{"compound": "regular Si-Si bond site near the interface in model 2 of the SiO2/Si(110) stack", "system": "1.9 Å on the Si side of interface 2, site with 1 O and 3 Si bonded neighbours", "method": "HISS", "remark": "one site in one model; shallow levels aren't counted", "charge state stable for all Fermi levels in the Si band gap [e]": 0.00}
{"compound": "EI fragmentation LaCl2(SH) + e⁻ → [SH]⁺ + LaCl2 + 2e⁻ (gas phase)", "method": "r²SCAN-D4//ωB97X-D3(BJ)", "remark": "not checked against measurements", "thermochemical threshold Eth(0 K) [eV]": 14.27}
{"compound": "3-atom platinum cluster supported on bare β-Si3N4(0001)", "system": "lowest-energy flat-lying configuration", "method": "r²SCAN+rVV10", "remark": "the surface is metastable, as it has a lower form", "closest Pt···Pt contact within the cluster [Å]": 2.57, "shortest interatomic distance to N in the surface [Å]": 1.96, "sum of the Bader charges of the cluster atoms [e]": -0.96, "μ_spin(cluster), Hirshfeld [Bohr magnetons]": 0.0, "cluster–substrate binding energy excluding the relaxation of the detached cluster (positive = bound) [eV]": 12.15}
{"compound": "gas-phase ion-pair formation e⁻ + SiMeI → SiI⁺ + CH3⁻ + e⁻", "method": "ωB97M-V//ωB97X-D3(BJ)", "remark": "not checked against measurements", "thermochemical threshold Eth(0 K) [eV]": 10.14}
{"compound": "2H-aluminum nitride", "system": "Ru at an interstitial site", "method": "r2SCAN meta-GGA", "Bader charge on Ru for defect charge state q = +3 [e]": 0.69, "Bader charge on Ru for defect charge state q = +2 [e]": 0.35, "Bader charge on Ru for defect charge state q = +1 [e]": -0.07, "Bader charge on Ru for defect charge state q = 0 [e]": -0.52, "Bader charge on Ru for defect charge state q = -1 [e]": -1.05, "Bader charge on Ru for defect charge state q = -2 [e]": -1.65}
{"compound": "nickel monosilicide (NiSi)", "space_group": "#62", "system": "solute Co atoms, rich conditions defined by equilibrium with the elemental solids or by vacancy formation energies falling to zero, other intermetallic or compound phases disregarded", "method": "PBEsol on r²SCAN geometries", "remark": "the same calculation in r2SCAN missed its lab check; this route is in doubt", "equilibrium activation energy Q for diffusion via Si vacancies in the Ni-rich limit, measured from its lowest-energy site [eV]": 2.79, "activation energy for Si-vacancy-mediated diffusion at equilibrium under Si-rich conditions, referenced to the most stable site [eV]": 6.34}
{"compound": "4H-silicon carbide", "system": "defect pair of H at an interstitial site and Si-site P, at the k site of the Si sublattice, magnetization 0 μB (charge state +2) and 1 μB (charge state +1), metastable geometry in charge state +1", "method": "DD-r²SCAN", "remark": "one charge is never the lowest (negative U); it has rearranged away from the named sites; the pair isn't bound at some charges; one vibration describes it poorly; from an extrapolated curve; such values missed their lab check", "electron–phonon coupling strength (Huang–Rhys factor) in charge state +1, from the geometry of charge state +2": 17}
{"compound": "initially unpassivated aluminum (110) surface with chlorine adsorbed to an areal density of 13.3 atoms/nm²", "system": "removal of one surface atom as AlCl(g), cell area 0.90 nm²", "method": "RPBE//r²SCAN+rVV10", "remark": "not checked against measurements; a rebuilt layer, which a real surface needn't reach; an upper bound", "removal energy at the easiest site found, with any ligands taken from the surface [eV]": 2.11}
{"compound": "amorphous oxide of In and Ga in the atomic ratio 1:1", "system": "Ga atom (bonded to 5 O; 3.76 Å from the defect) at interstitial H (charge +1; as a hydroxyl; nearest metals Ga at 2.4 Å, In at 2.6 Å, In at 2.6 Å, In at 2.9 Å and In at 3.2 Å)", "method": "LAK on r²SCAN geometries", "remark": "such values missed their lab check; a learned potential made the glass", "⁷¹Ga quadrupole coupling constant (C_Q) [MHz]": 13.2}
{"compound": "an isolated pair of neutral Tc and Ir atoms", "system": "lowest electronic state found, relative to the separate atoms", "method": "scalar-relativistic ωB97M-V", "remark": "not checked against measurements; lacks spin-orbit coupling, which matters here", "pair interaction energy at an interatomic distance of 1.1 Å [eV]": 142.2, "pair interaction energy at an interatomic distance of 1.2 Å [eV]": 84.88, "pair interaction energy at an interatomic distance of 1.3 Å [eV]": 49.51, "pair interaction energy at an interatomic distance of 1.4 Å [eV]": 27.87, "pair interaction energy at an interatomic distance of 1.5 Å [eV]": 14.77, "pair interaction energy at an interatomic distance of 1.6 Å [eV]": 6.981}
{"compound": "amorphous InGaZnO4", "system": "O atom (bonded to 2 In and 1 Ga; 2.70 Å from the defect) at interstitial H (charge +1; as a hydroxyl; nearest metals In at 2.6 Å, Ga at 2.7 Å, Zn at 2.7 Å, Zn at 2.8 Å and Ga at 3.0 Å)", "method": "LAK on r²SCAN geometries", "remark": "such values missed their lab check; a learned potential made the glass", "¹⁷O C_Q [MHz]": 4.53}
{"compound": "isolated neutral Ar–W diatomic system", "system": "lowest state identified, atoms colliding head-on, vs. initial relative kinetic energy", "method": "scalar-relativistic CCSD(T)", "remark": "not checked against measurements; lacks spin-orbit coupling, which matters here", "apsis of the collision at 1 eV [Å]": 2.306, "apsis of the collision at 3 eV [Å]": 1.956, "apsis of the collision at 10 eV [Å]": 1.658, "apsis of the collision at 30 eV [Å]": 1.385, "apsis of the collision at 100 eV [Å]": 1.083}
{"compound": "gaseous Zn(nPr)", "system": "name: propylzinc", "method": "ωB97M-V//ωB97X-D3(BJ)", "zinc 4s content of the orbital containing the added electron in the relaxed negative ion [%]": 46, "carbon 2p content of the orbital containing the added electron in the relaxed negative ion [%]": 28, "carbon 2s content of the orbital containing the added electron in the relaxed negative ion [%]": 7, "excess-electron MO fraction outside the free atoms' occupied AO shells (optimized anion) [%]": 17, "rms radius of the added electron's orbital at the anion equilibrium geometry [Å]": 2.5}
{"compound": "OsO2", "space_group": "P42/mnm", "system": "r2SCAN structure", "method": "r²SCAN + spin-orbit coupling + Boltzmann transport with a constant mean free path", "remark": "the same calculation in r2SCAN missed its lab check; a component's sign depends on the scattering that is assumed", "295 K ordinary Hall coeff. (low field, B along a, − for electrons, + for holes) [×10⁻¹⁰ m³/C]": 3.48, "ordinary weak-field Hall coefficient at 295 K with the field along the c axis (negative for electron-like carriers) [×10⁻¹⁰ m³/C]": 1.01, "ordinary ⟨RH⟩ (295 K, B → 0, orientation average) [×10⁻¹⁰ m³/C]": 2.66}
{"compound": "antiparallel bilayer of HfSe2 with its upper layer shifted 1/6 of the cell's long diagonal from AbC CbA stacking", "system": "under a vertical pressure of 2 GPa, sites lettered from the bottom, anions in capitals, AbC AcB is at 1/3", "method": "r²SCAN+rVV10", "remark": "not checked against measurements", "energy (enthalpy) measured from the AbC AcB registry [meV per unit cell]": 82.76, "van der Waals gap (distance between facing atomic planes) [Å]": 3.224, "electrostatic potential step Δφ across the slab (vacuum above minus below) [mV]": 20.3}
{"compound": "In-Ga-Zn oxide (amorphous, 1:3:6 metal atomic ratio)", "system": "O atom (neighbours Zn at 2.09 Å (which has 4 O), Ga at 2.12 Å (4 O), In at 2.16 Å (5 O), Zn at 2.32 Å (5 O); 2.39 Å from the defect) at an O vacancy (charge +1; the missing O was bonded to 2 Ga and 1 Zn; nearest metals Ga at 1.5 Å, Ga at 1.6 Å, Zn at 3.0 Å, Zn at 3.1 Å and Zn at 3.5 Å)", "method": "LAK on r²SCAN geometries", "remark": "not checked against measurements; a learned potential made the glass; this form is never the stable one in HSE06", "Fermi contact coupling A_iso of ¹⁷O [MHz]": -103, "principal ¹⁷O HFCC (smallest in magnitude) [MHz]": -88.0, "intermediate-magnitude principal value of the ¹⁷O hyperfine tensor [MHz]": -89.0, "largest-magnitude ¹⁷O A-tensor principal component [MHz]": -133}